{"compound": "Pd6Ag3Sn", "space_group": "P2/m, No. 10", "system": "temperature: 300", "method": "r2SCAN", "remark": "without scattering by electrons; metallic, and in good metals electrons carry most of the heat; the lattice part leaves out scattering by electrons, so may be too high", "κ_L along the highest-κ direction at 300 K (r2SCAN, BTE) [W/(m K)]": 3.86, "direction-averaged phonon thermal conductivity of the isotopically pure crystal at 300 K from the Boltzmann transport equation with r2SCAN [W/(m K)]": 3.60, "lattice contribution to the thermal conductivity along a at 300 K (Boltzmann transport, r2SCAN functional) [W/(m K)]": 3.37, "phonon thermal conductivity along b at 300 K from r²SCAN Boltzmann transport calculations [W/(m K)]": 3.86, "lattice thermal conductivity κ_L in the c direction at 300 K from the phonon BTE with the r2SCAN functional [W/(m K)]": 3.49}
{"compound": "Y2Sc2Hg2O", "space_group": "I4/mmm, No. 139", "method": "HSE06", "remark": "without scattering by electrons; metallic, and in good metals electrons carry most of the heat; the lattice part leaves out scattering by electrons, so may be too high", "κ_ph(300 K) along a from HSE06 Boltzmann transport calculations [W/(m K)]": 8.63, "bb component of the lattice thermal conductivity tensor at 300 K (BTE with HSE06 force constants) [W/(m K)]": 8.63, "c-axis lattice thermal conductivity at 300 K from the Boltzmann transport equation with HSE06 [W/(m K)]": 4.06, "κ_L,avg (300 K, isotopically pure, BTE, HSE06) [W/(m K)]": 7.15, "κ_L along the highest-κ_L direction (BTE, HSE06, 300 K) [W/(m K)]": 8.63}
{"compound": "ZnGeBiAs", "space_group": "R3m, No. 160", "method": "Meep, on r2SCAN+rVV10", "WGP ER (λ = 193 nm) [dB]": 12.8, "WGP transmission T (λ = 193 nm) [%]": 29}
{"compound": "Fe5Ga2Si", "space_group": "I4/mmm, No. 139", "method": "r2SCAN", "largest atomic magnetic moment [μ_B]": 2.62, "magnetization [T]": 0.00, "magnitude of the spin polarisation of the Fermi-level density of states [%]": 0.00, "FM stabilisation energy against the most favourable competing order [meV per magnetic atom]": -37}
{"compound": "Ca2Ge7O16", "space_group": "P-4b2, No. 117", "method": "r2SCAN", "calculated band gap E_g [eV]": 3.85, "expt.": "optical gap = 5.5 eV (powder, diffuse reflectance)"}
{"compound": "MgIn2Te4 (magnesium indium telluride)", "space_group": "I-4, No. 82", "method": "a thermal average over PBEsol's bands (fitted to HSE06's, with spin-orbit coupling)", "hole conductivity effective mass (HSE06 bands) [m_e]": 0.676}
{"compound": "MgNi12Al3", "space_group": "P4/mmm", "method": "r2SCAN, from the optical spectrum", "Drude plasma frequency [eV]": 3.99}
{"compound": "spinel Y2MgTe4", "method": "r2SCAN+rVV10", "density ρ [g/cm³]": 4.86, "E_hull (compound itself excluded from the hull) [meV/atom]": 12, "atomisation energy per atom [eV per atom]": 4.42}
{"compound": "In4SnSe4", "space_group": "Pa-3, No. 205", "method": "r2SCAN0, of the electrons alone, at long wavelengths", "double refraction": 0.000, "index of refraction": 2.777}
{"compound": "cubic strontium stannate", "space_group": "Pm-3m, No. 221", "method": "r2SCAN", "density ρ [g/cm³]": 6.31, "E_hull (compound itself excluded from the hull) [meV/atom]": 35, "atomisation energy per atom [eV per atom]": 5.16, "expt.": "SrSnO3 (orthorhombic, Pnma): density = 6.56 g/cm³ (powder, X-ray density)"}
{"compound": "ZnInAsTe", "space_group": "R3m", "system": "temperature: 600, carriers: holes, doping: 19", "method": "r2SCAN", "AMSET-calculated p-type mobility at 600 K along the axis with the second-highest mobility [cm²/(V s)]": 55, "fraction of hole scattering due to polar phonons in the pure crystal at 600 K [%]": 92, "polar optical phonon scattering rate of holes in the pure crystal at 600 K [per ps]": 57.4, "AMSET carrier mobility at a p-type doping level of 10¹⁹ cm⁻³ and T = 600 K [cm²/(V s)]": 44, "electrical conductivity σ computed with AMSET for 10¹⁹ cm⁻³ hole doping at 600 K [S/cm]": 71, "maximum p-type power factor along the best axis at 600 K from AMSET [μW/(cm K²)]": 20.8}
{"compound": "Y3HfN4", "space_group": "Cmmm", "method": "r2SCAN, with independent particles", "k_film(365 nm)": 0.91, "film refractive index at 365 nm": 2.64}
{"compound": "chalcopyrite BeSnAs2", "system": "temperature: 900, bands: hse06, carriers: holes, doping: 19", "method": "strained cells' stresses (r2SCAN)", "longitudinal modulus C_L as entered in AMSET [GPa]": 130}
{"compound": "AlN", "space_group": "Fm-3m", "method": "r2SCAN", "net magnetic moment μ [μB per atom]": 0.00}
{"compound": "Rb2Hg3Sn2S8", "space_group": "P21/c", "method": "r2SCAN+rVV10", "density ρ [g/cm³]": 4.78, "E_hull (compound itself excluded from the hull) [meV/atom]": 8, "atomisation energy per atom [eV per atom]": 3.01, "expt.": "Rb2Hg3Sn2S8 (monoclinic): density = 4.77 g/cm³ (calculated from X-ray cell)"}
{"compound": "ScZrBi (001)", "space_group": "I4/mmm, No. 139", "method": "r2SCAN", "γ_surf [J m-2]": 0.70}
{"compound": "ZnBeTe2", "space_group": "I-42d, No. 122", "method": "HSE06", "formation energy per atom [eV per atom]": -0.55}
{"compound": "AgCd2AlTe4", "space_group": "I-4, No. 82", "system": "temperature: 300", "method": "r2SCAN", "lattice thermal conductivity κ_L in the c direction at 300 K from the phonon BTE with the r2SCAN functional [W/(m K)]": 2.01}
{"compound": "inverse spinel NiFe2O4", "space_group": "Imma", "system": "neutral O vacancy", "method": "r2SCAN with the RPA's correction", "formation energy of a neutral vacancy of the highest-electronegativity element, including the random phase approximation correction [eV]": 4.15}
{"compound": "Sc2SnTe4", "space_group": "C2/m", "system": "(100) surface", "method": "r2SCAN", "IP [eV]": 4.48}
{"compound": "Y2Bi", "space_group": "I4/mmm, No. 139", "method": "r2SCAN+rVV10", "formation energy per atom [eV per atom]": -0.76}
{"compound": "Magnéli phase V5O9", "space_group": "P-1", "method": "HSE06", "calculated band gap E_g [eV]": 0.84, "expt.": "band gap = 0.2 eV"}
{"compound": "10H-ZnS", "space_group": "P63mc", "method": "HSE06", "κ_L along the highest-κ_L direction (BTE, HSE06, 300 K) [W/(m K)]": 29.93}
{"compound": "Na3HgBi (101)", "space_group": "P2_1/m, No. 11", "method": "r2SCAN+rVV10", "γ_surf [J m-2]": 0.38}